Crystal	Symmetry	Theory	Remark	Polycrystalline transverse sound velocity [km s⁻¹]	θD from elastic constants [K]
ordered In0.8Al0.2P	Imm2	PET-OMat-S (machine-learned potential)	-	2.836	320.7
Y4Si3Ge5	C2	PET-OMAD-S (machine-learned potential)	-	2.105	259.0
calcium mercury fluoride (CaHg3F8)	Pm-3m	DFT-r2SCAN	-	1.784	248.1
iron thiogallate (FeGa2S4)	P-42m	DFT-PBEsol	not the ground state	2.816	342.7
zinc tantalum vanadium oxide (Zn6Ta3VO16)	Cm	DFT-PBEsol	-	2.475	363.3
C6PbSi5	Pmm2	DFT-PBEsol	-	5.500	802.8
Mn-Fe-Co-Ni compound Mn2FeCoNi8	Fmmm	MACE-MPA-0 (machine-learned potential)	not the ground state	3.101	458.2
Hf-Mo-W-Pd compound Hf6MoW2Pd3	Cmmm	SevenNet-l3i5 (machine-learned potential)	-	1.412	180.8
magnesium manganese nickel carbide (MgMnNi2C)	P4/mmm	DFT-PBEsol	not the ground state	3.855	576.9
ordered Ga2SnTe0.5S0.5	I-4	DFT-PBEsol	-	2.162	238.8
AuCuI4RbTl	C2	rev-vdW-DF2	-	0.837	82.75
Fe3HfRu3Si3Zr2	Imm2	MACE-MPA-0 (machine-learned potential)	-	3.081	424.8